Computed values

Sb2S3 (P-1), 2D sheet, 1 monolayer by r²SCAN+D3(BJ) → hole effective mass (harmonic mean over directions) 1.141 m_0
ZrTi3Ni4In2Sb2 (C2) by HSE06 → hole effective mass (harmonic mean over directions) 0.740 m_0, ΔE_mix vs. I-42d Ti2Ni2InSb and I-42d Zr2Ni2InSb 13.74 meV atom⁻¹
SrCaAg2O4 (P-1) by N12-SX → hole effective mass (harmonic mean over directions) 0.690 m_0
SrCaO4 (strontium calcium oxide) (C2/m) by PBEsol → hole effective mass (harmonic mean over directions) 1.256 m_0, polycrystalline shear modulus in the Voigt-Reuss-Hill approximation 34.31 GPa, Young's modulus (Voigt–Reuss–Hill average) 89.98 GPa, Poisson's ratio ν_H in the Hill approximation 0.311, v_L (polycrystal) 5.649 km s⁻¹
Sn2GeSiO8 (Imm2) by MS-PBEl → hole effective mass (harmonic mean over directions) 1.390 m_0
AgCuAl2Te4 (I-42m) by HSEsol → hole effective mass (harmonic mean over directions) 0.281 m_0
Cs2Bi2O5 (cesium bismuth oxide) (P1) by PBEsol+D3(BJ) (remark: doubtful) → hole effective mass (harmonic mean over directions) 1.467 m_0
AlB2P2As (C2) by vdW-DF3-opt1 → hole effective mass (harmonic mean over directions) 0.270 m_0
Ba2Ag2S2Se (C2/m) by PBEsol+D3(BJ) (remark: doubtful) → hole effective mass (harmonic mean over directions) 0.582 m_0
AsP5 (Cm), 2D sheet, 1 monolayer by r²SCAN+D3(BJ) → hole effective mass (harmonic mean over directions) 0.263 m_0
AsSeCl (C2/m) by LDA → hole effective mass (harmonic mean over directions) 0.824 m_0
Al2SSe2 (Imm2) by LDA → hole effective mass (harmonic mean over directions) 1.213 m_0